First-principles data

compound; symmetry; functional; density [g/cm³]; mean distance to the nearest neighbour [Å]; lattice constant a [Å]; mean distance from S to its 6 nearest neighbours [Å]; mean distance from P to its 6 nearest neighbours [Å]
Y4P3S; No. 221; DFT-PBE; 4.470; 2.815; 5.631; 2.815; 2.815